ordered Hf0.75Zr0.25S2 [C2/m, no. 12] | r2SCAN+rVV10 | theoretical band gap: 1.07 eV
Sb4S3Te3 [Immm], at 2 GPa | DFT-LDA | lattice constant a: 3.705 Å | lattice constant b: 5.864 Å | lattice constant c: 22.78 Å | density: 6.483 g/cm³ | mean distance to the nearest neighbour: 2.801 Å | shortest distance from Sb to its first shell of neighbours: 2.689 Å
Al2AsGa2Sb3 [Pm, no. 6] | GGA-PBE | formation energy: -0.21 eV/atom
LiNaSc2Se4 [P4/mmm, no. 123] | r2SCAN meta-GGA | theoretical smallest direct gap: 0.175 eV
Hg3Sb [Pmm2, no. 25], in the unit cell of Ag3Sb | DFT-LDA | theoretical band gap: 0.00 eV
Ca2O6RuSn [P4/mmm, no. 123] | GGA-PBE | volume: 12.7 Å³/atom
Cl4CoLi2 [Cmmm, no. 65], [010] axis strained uniaxially by +1% | GGA-PBEsol | longest distance from Co to its first shell of neighbours: 2.420 Å | mean transverse strain: -1.381 %
InN4Sc2Y [P2/m, no. 10], +1.5% [100]/[010] shear strain | r2SCAN+D3(BJ) | energy relative to the unstrained cell: 1.205 meV/atom | shear stress: 2.077 GPa